crystal  space group  system  theory  r_min(Hf–Si), charge state q = +4 [angstrom]  off-center displacement of Hf (charge state +4) [angstrom]  r_min(Hf–C), charge state q = +3 [angstrom]  off-center displacement of Hf (charge state +3) [angstrom]  r_min(Hf–C), charge state q = +2 [angstrom]  off-center displacement of Hf (charge state +2) [angstrom]
3C-SiC  F-43m  hafnium on the carbon site  DFT (r2SCAN)  2.38  1.11  2.16  1.30  2.16  1.32